Formula	Case	Functional	Remark	Result
single gas-phase pair of neutral Al and K atoms	lowest state found, impact parameter b = 0, vs. Ecm	scalar-relativistic PBE0	not checked against measurements	internuclear separation at closest approach for E = 1000 eV 0.4235 angstrom; internuclear separation at closest approach for E = 3000 eV 0.2593 angstrom
an isolated pair of neutral Co and Tc atoms	lowest electronic state found, head-on collision, by centre-of-mass energy	scalar-relativistic Hartree-Fock	not checked against measurements	internuclear separation at closest approach for E = 10 eV 1.659 angstrom; internuclear separation at closest approach for E = 30 eV 1.296 angstrom; internuclear separation at closest approach for E = 100 eV 1.019 angstrom; internuclear separation at closest approach for E = 300 eV 0.802 angstrom; internuclear separation at closest approach for E = 1000 eV 0.601 angstrom; internuclear separation at closest approach for E = 3000 eV 0.423 angstrom
single gas-phase pair of neutral Cr and Zn atoms	lowest state found, impact parameter b = 0, vs. Ecm	scalar-relativistic CCSD(T)	not checked against measurements	internuclear separation at closest approach for E = 3000 eV 0.3699 angstrom
single gas-phase pair of neutral C and Zr atoms	lowest state found, impact parameter b = 0, vs. Ecm	scalar-relativistic ωB97M-V	not checked against measurements	internuclear separation at closest approach for E = 1 eV 1.319 angstrom; internuclear separation at closest approach for E = 3 eV 1.276 angstrom; internuclear separation at closest approach for E = 10 eV 1.173 angstrom; internuclear separation at closest approach for E = 30 eV 1.023 angstrom; internuclear separation at closest approach for E = 100 eV 0.813 angstrom; internuclear separation at closest approach for E = 300 eV 0.604 angstrom
single gas-phase pair of neutral Na and La atoms	lowest state found, impact parameter b = 0, vs. Ecm	scalar-relativistic MP2	not checked against measurements; less sure, as one determinant describes the pair poorly	internuclear separation at closest approach for E = 1 eV 2.449 angstrom; internuclear separation at closest approach for E = 3 eV 2.089 angstrom
an isolated pair of neutral Cs and Hg atoms	lowest electronic state found, head-on collision, by centre-of-mass energy	scalar-relativistic ωB97M-V	not checked against measurements	internuclear separation at closest approach for E = 1 eV 2.812 angstrom; internuclear separation at closest approach for E = 3 eV 2.386 angstrom; internuclear separation at closest approach for E = 10 eV 1.971 angstrom; internuclear separation at closest approach for E = 30 eV 1.636 angstrom; internuclear separation at closest approach for E = 100 eV 1.311 angstrom; internuclear separation at closest approach for E = 300 eV 1.049 angstrom
an isolated pair of neutral O and Pd atoms	lowest electronic state found, head-on collision, by centre-of-mass energy	scalar-relativistic Hartree-Fock	not checked against measurements	internuclear separation at closest approach for E = 3 eV 1.488 angstrom; internuclear separation at closest approach for E = 10 eV 1.288 angstrom; internuclear separation at closest approach for E = 30 eV 1.082 angstrom; internuclear separation at closest approach for E = 100 eV 0.845 angstrom; internuclear separation at closest approach for E = 300 eV 0.647 angstrom; internuclear separation at closest approach for E = 1000 eV 0.4511 angstrom
single gas-phase pair of neutral Fe and Hg atoms	lowest state found, impact parameter b = 0, vs. Ecm	scalar-relativistic MP2	not checked against measurements; less sure, as one determinant describes the pair poorly	internuclear separation at closest approach for E = 1 eV 2.251 angstrom; internuclear separation at closest approach for E = 3 eV 1.982 angstrom; internuclear separation at closest approach for E = 10 eV 1.695 angstrom; internuclear separation at closest approach for E = 30 eV 1.429 angstrom; internuclear separation at closest approach for E = 100 eV 1.127 angstrom
an isolated pair of neutral Mn and Hf atoms	lowest electronic state found, head-on collision, by centre-of-mass energy	scalar-relativistic MP2	not checked against measurements; lacks spin-orbit coupling, which matters here	internuclear separation at closest approach for E = 100 eV 1.025 angstrom
an isolated pair of neutral Si and Nb atoms	lowest electronic state found, head-on collision, by centre-of-mass energy	scalar-relativistic r2SCAN	not checked against measurements	internuclear separation at closest approach for E = 1 eV 1.744 angstrom; internuclear separation at closest approach for E = 3 eV 1.665 angstrom; internuclear separation at closest approach for E = 10 eV 1.499 angstrom; internuclear separation at closest approach for E = 30 eV 1.278 angstrom; internuclear separation at closest approach for E = 100 eV 1.016 angstrom; internuclear separation at closest approach for E = 300 eV 0.758 angstrom
single gas-phase pair of neutral Ni and Se atoms	lowest state found, impact parameter b = 0, vs. Ecm	scalar-relativistic r2SCAN	not checked against measurements	internuclear separation at closest approach for E = 1000 eV 0.568 angstrom; internuclear separation at closest approach for E = 3000 eV 0.3959 angstrom
single gas-phase pair of neutral Ge and Pd atoms	lowest state found, impact parameter b = 0, vs. Ecm	scalar-relativistic PBE0	not checked against measurements	internuclear separation at closest approach for E = 1000 eV 0.627 angstrom; internuclear separation at closest approach for E = 3000 eV 0.454 angstrom